Ge_{O} (next to 6 Ba) in tetragonal Ba3SiO5 (I4/mcm) (sublattice concentration 1/20) was studied in r²SCAN, where its cell parameter a equals 7.496 Å, its c lattice constant equals 11.46 Å, its mean dopant-site bond length (CN = 6) equals 3.047 Å and its atomic volume change ΔΩ/Ω_0 equals 7.225 %.